First-principles data

Within DFT (PBEsol), Bi substituting for Pb in PbSiGe2 (R3m) (1 in 7) is found to have a near-Fermi-level density of states (DOS, window half-width ≈ 0.4 eV) of 0.205 states/eV per atom. A Ta substitutional on Nb (Ta_Nb) in ordered Nb₃Al₀.₅In₀.₅ (Pm3̄) (Ta doping level: 16.7%) was studied in DFT (PBE), where its near-Fermi-level density of states (DOS, window half-width ≈ 0.4 eV) equals 1.275 states/eV per atom. ordered Ba₀.₅Sr₀.₅TiTe₃ (P6̄m2) was studied in DFT (PBE), where its near-Fermi-level density of states (DOS, window half-width ≈ 0.4 eV) equals 0.504 states/eV per atom. Within RPBE, B1 aluminum antimonide (remark: doubtful) is found to have a near-Fermi-level density of states (DOS, window half-width ≈ 0.4 eV) of 0.490 states/eV per atom. Within GFN1-xTB (tight binding), Bi substituting for S (next to 3 Nb) in NbWS4 (P-6m2) (1 in 16) is found to have a near-Fermi-level density of states (DOS, window half-width ≈ 0.4 eV) of 0.538 states/eV per atom. Within rev-vdW-DF2, Mo₃ReS₅Te₃ (Cm) (remark: doubtful) is found to have a near-Fermi-level density of states (DOS, window half-width ≈ 0.4 eV) of 0.316 states/eV per atom. Within DFT-LDA, hafnium titanium iridium silicide (Hf₂TiIrSi₄) (Pm) is found to have a near-Fermi-level density of states (DOS, window half-width ≈ 0.4 eV) of 0.478 states/eV per atom. An Ag substitutional on Cu (Ag_Cu) in Au₃CuNi₂Sn₂ intermetallic (Amm2) (1/4 substitution) was studied in DFT (r2SCAN) (remark: doubtful: it relaxed to a cell whose proportions differ from the given one's by over 8%), where its near-Fermi-level density of states (DOS, window half-width ≈ 0.4 eV) equals 0.470 states/eV per atom.